DFT results

Compound  Symmetry  Case  Functional  Result
tetragonal RbScO2 (110)  I-42d  6.3-Å-thick slab  PBEsol  surface energy 1.00 J/m2
rhombohedral ScGaO3  R3  Sn_Sc (site 1 of 2), 1 in every 8 substituted  PBEsol  net spin moment of the cell 0.926 μB; largest spin moment on one atom 0.162 μB
rhombohedral CdSbO3  R3  -  PBEsol  electron effective mass 1.31 m_e
tetragonal ordered ZnS0.4Te0.6  I-4m2  Hg_Zn (next to 4 S), 1 in every 15 substituted  HSE06  theoretical widest gap near the Fermi level 1.904 eV; theoretical gap between filled and empty levels 1.904 eV